Computed values

When CsAlBiH (P3m1) is calculated with GGA-PBEsol, the elastic stiffness c13 is 12.00 GPa, the elastic stiffness c33 is 29.41 GPa, the elastic stiffness c44 is 13.96 GPa, the Voigt-Reuss-Hill Poisson ratio ν_VRH is 0.250, the aggregate compressional wave velocity V_P is 2.877 km/s and the v_t (polycrystal) is 1.661 km/s.

When LiLaSe2 (P-3m1) is calculated with GGA-PBEsol, the elastic stiffness c13 is 9.15 GPa, the elastic stiffness c33 is 69.28 GPa, the elastic stiffness c44 is 9.51 GPa, the Voigt-Reuss-Hill Poisson ratio ν_VRH is 0.289, the aggregate compressional wave velocity V_P is 3.411 km/s and the v_t (polycrystal) is 1.857 km/s.

We ran HSE on La2ZnO4 (I4/mmm) and found that its elastic stiffness c13 is 58.26 GPa, its elastic stiffness c33 is 215.9 GPa, its elastic stiffness c44 is 38.56 GPa, its Voigt-Reuss-Hill Poisson ratio ν_VRH is 0.310, its aggregate compressional wave velocity V_P is 5.659 km/s and its v_t (polycrystal) is 2.970 km/s.

When SrLaAsS (R3m) is calculated with GGA-PBEsol, the elastic stiffness c13 is 39.12 GPa, the elastic stiffness c33 is 87.40 GPa, the elastic stiffness c44 is 44.09 GPa, the Voigt-Reuss-Hill Poisson ratio ν_VRH is 0.242, the aggregate compressional wave velocity V_P is 4.622 km/s and the v_t (polycrystal) is 2.695 km/s.

We ran GGA-PBEsol on Cr3Co4Zn (R-3m) and found that its elastic stiffness c13 is 134.0 GPa, its elastic stiffness c33 is 430.9 GPa, its elastic stiffness c44 is 80.28 GPa, its maximum spin magnetic moment on a single atom is 1.350 μB, its Voigt-Reuss-Hill Poisson ratio ν_VRH is 0.329 and its aggregate compressional wave velocity V_P is 6.484 km/s.

When NbRuGe (P-6m2) is calculated with GGA-PBEsol, the elastic stiffness c13 is 100.2 GPa, the elastic stiffness c33 is 392.4 GPa, the elastic stiffness c44 is 69.86 GPa, the Voigt-Reuss-Hill Poisson ratio ν_VRH is 0.320, the aggregate compressional wave velocity V_P is 6.003 km/s and the v_t (polycrystal) is 3.091 km/s.

When ordered NaBa0.5Sr0.5Sb (P-4m2) is calculated with HISS, the elastic stiffness c13 is 14.46 GPa, the elastic stiffness c33 is 45.75 GPa, the elastic stiffness c44 is 9.57 GPa, the Voigt-Reuss-Hill Poisson ratio ν_VRH is 0.293, the aggregate compressional wave velocity V_P is 3.356 km/s and the v_t (polycrystal) is 1.817 km/s.

We ran GGA-PBEsol on CsMgAgTe2 (I-4m2) and found that its elastic stiffness c13 is 14.31 GPa, its elastic stiffness c33 is 32.44 GPa, its elastic stiffness c44 is 11.89 GPa, its Voigt-Reuss-Hill Poisson ratio ν_VRH is 0.272, its aggregate compressional wave velocity V_P is 2.734 km/s and its v_t (polycrystal) is 1.530 km/s.

When Nb2PtCu (I4/mmm) is calculated with GGA-PBEsol, the elastic stiffness c13 is 171.0 GPa, the elastic stiffness c33 is 341.5 GPa, the elastic stiffness c44 is 128.3 GPa, the ħω_p (directional average) is 6.611 eV, the in-plane Drude plasma frequency is 7.027 eV and the unscreened plasma frequency along c is 5.688 eV.

When Mg2HgZn3Te6 (P3m1) is calculated with GGA-PBEsol, the elastic stiffness c13 is 27.83 GPa, the elastic stiffness c33 is 77.65 GPa, the elastic stiffness c44 is 13.26 GPa, the Voigt-Reuss-Hill Poisson ratio ν_VRH is 0.331, the aggregate compressional wave velocity V_P is 3.444 km/s and the v_t (polycrystal) is 1.730 km/s.

We ran GGA-PBEsol on GaAl2B2N5 (R3m) and found that its elastic stiffness c13 is 101.7 GPa, its elastic stiffness c33 is 614.1 GPa, its elastic stiffness c44 is 113.1 GPa, its Voigt-Reuss-Hill Poisson ratio ν_VRH is 0.287, its empirical Vickers hardness estimate is 17.73 GPa and its aggregate compressional wave velocity V_P is 9.839 km/s.

We ran GGA-PBEsol on CsGaNH (P3m1) and found that its elastic stiffness c13 is 22.42 GPa, its elastic stiffness c33 is 103.6 GPa, its elastic stiffness c44 is 35.74 GPa, its Voigt-Reuss-Hill Poisson ratio ν_VRH is 0.215, its aggregate compressional wave velocity V_P is 4.718 km/s and its v_t (polycrystal) is 2.843 km/s.